Simulation summary

## wurtzite AlN alloyed with B at 4.17% of the cation sites, (0001) film at +3% biaxial strain, one quasi-random Al46B2N48 cell, lowest unconstrained path found for polarization reversal in 48 formula units
LDA results
remark: not checked against measurements
switching barrier: 75.0 meV per formula unit

## charge-compensated La/Gd co-doped polar orthorhombic ZrO₂ (Pca2_1) with La on 3.12% and Gd on 3.12% of cation sites and vacancies on 1.56% of O sites, stress-free, one quasi-random Zr30LaGdO63 cell, uniform polarization reversal with the polar and spacer layers swapping roles
LDA results
remark: not checked against measurements
switching barrier: 34.7 meV per formula unit
energy of the reversed state relative to the start, with the dopants left in place: 20.1 meV per formula unit
spontaneous polarization (half the charge switched along c): 49.7 μC/cm²

## Al-doped polar orthorhombic ZrO₂ (Pca2₁) with Al on 6.25% of cation sites and charge-compensating vacancies on 1.56% of O sites, (111) film at +1% biaxial strain, one quasi-random Zr30Al2O63 cell, uniform polarization reversal with the polar and spacer layers swapping roles
r2SCAN+rVV10 results
remark: not checked against measurements
switching barrier: 26.5 meV per formula unit
energy of the reversed state relative to the start, with the dopants left in place: 24.9 meV per formula unit
spontaneous polarization (half the charge switched along c): 36.5 μC/cm²
spontaneous polarization (normal to the film): 21.0 μC/cm²

## polar orthorhombic (Pca21) ZrO2 with Mg on 6.25% of the cation sites and compensating vacancies on 3.12% of the O sites, stress-free, one quasi-random Zr30Mg2O62 cell, lowest unconstrained path found for polarization reversal in 32 formula units
r2SCAN results
remark: not checked against measurements
switching barrier: 10.8 meV per formula unit

## wurtzite ZnO with Mg on 16.7% of the cation sites, stress-free, one quasi-random Zn40Mg8O48 cell, lowest unconstrained path found for polarization reversal in 48 formula units
PBEsol results
remark: not checked against measurements
switching barrier: 56.0 meV per formula unit

## wurtzite GaN co-doped with Sr (8.33% of cation sites) and Sn (8.33% of cation sites), stress-free, one quasi-random Ga40Sr4Sn4N48 cell, uniform polarization reversal through the layered hexagonal structure
LDA results
remark: not checked against measurements
switching barrier: 410.7 meV per formula unit
energy of the reversed state relative to the start, with the dopants left in place: 11.1 meV per formula unit
spontaneous polarization (half the charge switched along c): 127.4 μC/cm²

## HfO₂ in space group Pca2₁ (No. 29), (011) film at -1% biaxial strain, uniform polarization reversal with the polar and spacer layers swapping roles
r2SCAN results
remark: not checked against measurements
switching barrier: 82.0 meV per formula unit
spontaneous polarization (half the charge switched along c): 54.5 μC/cm²

## wurtzite Al0.75Sc0.25N with Zn on 4.17% of the cation sites and O on 4.17% of the anion sites, stress-free, one quasi-random Al34Sc12Zn2N46O2 cell, uniform polarization reversal through the layered hexagonal structure
PBEsol results
remark: not checked against measurements
switching barrier: 99.5 meV per formula unit
energy of the reversed state relative to the start, with the dopants left in place: 8.8 meV per formula unit

## polar orthorhombic (Pca21) ZrO₂ with Ga on 3.12% of the cation sites and Ta on 3.12% of the cation sites, stress-free, one quasi-random Zr30GaTaO64 cell, uniform polarization reversal through the tetragonal structure
PBEsol results
remark: not checked against measurements
switching barrier: 30.2 meV per formula unit
energy of the reversed state relative to the start, with the dopants left in place: 0.3 meV per formula unit
spontaneous polarization (half the charge switched along c): 52.1 μC/cm²

## In-doped polar orthorhombic Hf₀.₅Zr₀.₅O₂ (Pca2₁) with In on 12.5% of cation sites and charge-compensating vacancies on 3.12% of O sites, stress-free, one quasi-random Hf14Zr14In4O62 cell, lowest unconstrained path found for polarization reversal in 32 formula units
HSE06 on r2SCAN+rVV10 geometries results
remark: not checked against measurements
switching barrier: 23.3 meV per formula unit

## Ga-doped polar orthorhombic ZrO₂ (Pca2₁) with Ga on 6.25% of cation sites and charge-compensating vacancies on 1.56% of O sites, stress-free, one quasi-random Zr30Ga2O63 cell, lowest unconstrained path found for polarization reversal in 32 formula units
r2SCAN results
remark: not checked against measurements
switching barrier: 22.1 meV per formula unit

## wurtzite AlN with Ge on 18.8% of the cation sites and compensating vacancies on 6.25% of the cation sites, stress-free, one quasi-random Al36Ge9N48 cell, uniform polarization reversal through the layered hexagonal structure
LDA results
remark: not checked against measurements
switching barrier: 188.3 meV per formula unit
energy of the reversed state relative to the start, with the dopants left in place: 9.9 meV per formula unit
spontaneous polarization (half the charge switched along c): 136.7 μC/cm²

## polar orthorhombic (Pca21) ZrO₂ with Gd on 6.25% of the cation sites and F on 3.12% of the anion sites, stress-free, one quasi-random Zr30Gd2O62F2 cell, lowest unconstrained path found for polarization reversal in 32 formula units
PBEsol results
remark: not checked against measurements
switching barrier: 34.3 meV per formula unit

## Te-alloyed polar Pca2₁ HfO₂ with Te on 6.25% of cation sites, stress-free, one quasi-random Hf30Te2O64 cell, uniform polarization reversal with the polar and spacer layers swapping roles
r2SCAN results
remark: not checked against measurements
switching barrier: 56.4 meV per formula unit
energy of the reversed state relative to the start, with the dopants left in place: 0.0 meV per formula unit
spontaneous polarization (half the charge switched along c): 47.7 μC/cm²

## Ti-alloyed polar Pca2₁ Hf₀.₅Zr₀.₅O₂ with Ti on 18.8% of cation sites, stress-free, one quasi-random Hf13Zr13Ti6O64 cell, uniform polarization reversal with oxygen crossing the cation planes, through Pbcm
PBEsol results
remark: not checked against measurements
switching barrier: 105.3 meV per formula unit
energy of the reversed state relative to the start, with the dopants left in place: -1.5 meV per formula unit
spontaneous polarization (half the charge switched along c): 70.2 μC/cm²

## charge-compensated Y/Ce co-doped polar orthorhombic ZrO₂ (Pca2_1) with Y on 12.5% and Ce on 6.25% of cation sites and vacancies on 3.12% of O sites, stress-free, one quasi-random Zr26Y4Ce2O62 cell, uniform polarization reversal through the tetragonal structure
HSE06 on r2SCAN+rVV10 geometries results
remark: not checked against measurements; the polar phase is strongly distorted; includes an atom's hop to another site; the path passes a structure below both polar states
switching barrier: 9.3 meV per formula unit

## Ga-doped polar orthorhombic Hf₀.₅Zr₀.₅O₂ (Pca2₁) with Ga on 6.25% of cation sites and charge-compensating vacancies on 1.56% of O sites, (111) film at -1% biaxial strain, one quasi-random Hf15Zr15Ga2O63 cell, lowest unconstrained path found for polarization reversal in 32 formula units
r2SCAN results
remark: not checked against measurements
switching barrier: 20.7 meV per formula unit

## wurtzite GaN in which Zn replaces 12.5% of the cations and 4.17% of the N sites are left vacant for charge compensation, stress-free, one quasi-random Ga42Zn6N46 cell, lowest unconstrained path found for polarization reversal in 48 formula units
HSE06 on r2SCAN+rVV10 geometries results
remark: not checked against measurements
switching barrier: 94.5 meV per formula unit

## wurtzite GaN alloyed with Sc at 29.2% of the cation sites, stress-free, one quasi-random Ga34Sc14N48 cell, lowest unconstrained path found for polarization reversal in 48 formula units
LDA results
remark: not checked against measurements
switching barrier: 87.3 meV per formula unit

## Ca-doped polar orthorhombic Hf₀.₅Zr₀.₅O₂ (Pca2₁) with Ca on 3.12% of cation sites and charge-compensating vacancies on 1.56% of O sites, (001) film at 0% biaxial strain, one quasi-random Zr16Hf15CaO63 cell, uniform polarization reversal through the tetragonal structure
r2SCAN results
remark: not checked against measurements
switching barrier: 49.7 meV per formula unit
energy of the reversed state relative to the start, with the dopants left in place: 16.6 meV per formula unit
spontaneous polarization (half the charge switched along c): 47.2 μC/cm²

## wurtzite GaN co-doped with Zn (4.17% of cation sites) and Si (4.17% of cation sites), stress-free, one quasi-random Ga44Zn2Si2N48 cell, uniform polarization reversal through the layered hexagonal structure
LDA results
remark: not checked against measurements
switching barrier: 478.7 meV per formula unit
energy of the reversed state relative to the start, with the dopants left in place: 0.1 meV per formula unit
spontaneous polarization (half the charge switched along c): 137.4 μC/cm²

## wurtzite GaN alloyed with Sc at 25% of the cation sites, stress-free, one quasi-random Ga36Sc12N48 cell, uniform polarization reversal through the layered hexagonal structure
PBEsol results
remark: not checked against measurements
switching barrier: 248.3 meV per formula unit
energy of the reversed state relative to the start, with the dopants left in place: 1.7 meV per formula unit

## polar orthorhombic (Pca21) HfO₂ with In on 3.12% of the cation sites and Nb on 3.12% of the cation sites, stress-free, one quasi-random Hf30InNbO64 cell, uniform polarization reversal through the tetragonal structure
r2SCAN results
remark: not checked against measurements
switching barrier: 78.1 meV per formula unit
energy of the reversed state relative to the start, with the dopants left in place: -0.8 meV per formula unit
spontaneous polarization (half the charge switched along c): 51.9 μC/cm²

## wurtzite Al₀.₇₅Sc₀.₂₅N alloyed with Y at 16.7% of the cation sites, (0001) film at -3% biaxial strain, one quasi-random Al28Sc12Y8N48 cell, uniform polarization reversal through the layered hexagonal structure
r2SCAN results
remark: not checked against measurements
switching barrier: 433.4 meV per formula unit
energy of the reversed state relative to the start, with the dopants left in place: -3.1 meV per formula unit

## Mg-doped polar orthorhombic HfO₂ (Pca2₁) with Mg on 3.12% of cation sites and charge-compensating vacancies on 1.56% of O sites, (111) film at +2% biaxial strain, one quasi-random Hf31MgO63 cell, lowest unconstrained path found for polarization reversal in 32 formula units
r2SCAN results
remark: not checked against measurements; the path passes a structure below both polar states
switching barrier: 27.5 meV per formula unit

## polar orthorhombic (Pca21) Hf0.5Zr0.5O2 with Y on 6.25% of the cation sites and compensating vacancies on 1.56% of the O sites, stress-free, one quasi-random Hf15Zr15Y2O63 cell, uniform polarization reversal through the tetragonal structure
LDA results
remark: not checked against measurements
switching barrier: 39.4 meV per formula unit
energy of the reversed state relative to the start, with the dopants left in place: 14.9 meV per formula unit
spontaneous polarization (half the charge switched along c): 51.2 μC/cm²

## wurtzite AlN in which Zn replaces 12.5% of the cations and 4.17% of the N sites are left vacant for charge compensation, stress-free, one quasi-random Al42Zn6N46 cell, lowest unconstrained path found for polarization reversal in 48 formula units
r2SCAN+rVV10 results
remark: not checked against measurements
switching barrier: 78.5 meV per formula unit

## Ca-doped polar orthorhombic Hf₀.₅Zr₀.₅O₂ (Pca2₁) with Ca on 3.12% of cation sites and charge-compensating vacancies on 1.56% of O sites, stress-free, one quasi-random Zr16Hf15CaO63 cell, uniform polarization reversal through the tetragonal structure
HSE06 on r2SCAN+rVV10 geometries results
remark: not checked against measurements
switching barrier: 46.1 meV per formula unit

## wurtzite AlN co-doped with Be on 8.33% of cation sites and O on 8.33% of anion sites, stress-free, one quasi-random Al44Be4N44O4 cell, uniform polarization reversal through the layered hexagonal structure
PBEsol results
remark: not checked against measurements
switching barrier: 187.8 meV per formula unit
energy of the reversed state relative to the start, with the dopants left in place: -0.7 meV per formula unit
spontaneous polarization (half the charge switched along c): 132.7 μC/cm²

## wurtzite AlN co-doped with Zn (8.33% of cation sites) and Si (8.33% of cation sites), (0001) film at -3% biaxial strain, one quasi-random Al40Zn4Si4N48 cell, uniform polarization reversal through the layered hexagonal structure
r2SCAN+rVV10 results
remark: not checked against measurements
switching barrier: 691.0 meV per formula unit
energy of the reversed state relative to the start, with the dopants left in place: 0.9 meV per formula unit
spontaneous polarization (half the charge switched along c): 151.2 μC/cm²

## polar orthorhombic (Pca21) ZrO₂ with Sc on 12.5% of the cation sites and F on 6.25% of the anion sites, stress-free, one quasi-random Zr28Sc4O60F4 cell, uniform polarization reversal through the tetragonal structure
r2SCAN+rVV10 results
remark: not checked against measurements
switching barrier: 51.9 meV per formula unit
energy of the reversed state relative to the start, with the dopants left in place: 7.1 meV per formula unit
spontaneous polarization (half the charge switched along c): 48.9 μC/cm²

## polar orthorhombic (Pca21) Hf0.5Zr0.5O2 with Lu on 6.25% of the cation sites and compensating vacancies on 1.56% of the O sites, stress-free, one quasi-random Hf15Zr15Lu2O63 cell, lowest unconstrained path found for polarization reversal in 32 formula units
LDA results
remark: not checked against measurements
switching barrier: 34.9 meV per formula unit